DFT results

| Crystal | Case | Method | Remark | Integrated s spin density within the atom's PAW sphere [electrons] | p spin population ρp inside the atom's PAW sphere [electrons] | d-orbital spin population in the atom's PAW sphere [electrons] |
|---|---|---|---|---|---|---|
| amorphous InGaZnO4 | Zn atom (neighbours O at 1.94, 1.98, 2.14 and 2.19 Å; nearest metal Ga at 2.70 Å; 6.2 Å from the defect) at an O vacancy holding one H (charge 0; as H on metal; the missing O was bonded to 1 In, 2 Ga and 1 Zn; nearest metals Ga at 1.8 Å, Zn at 2.1 Å, In at 2.3 Å, Ga at 2.4 Å and In at 3.3 Å) | r²SCAN | a learned potential made the glass; it may ionize in a larger cell; this form is never the stable one in HSE06 | 0.031 | 0.028 | 0.010 |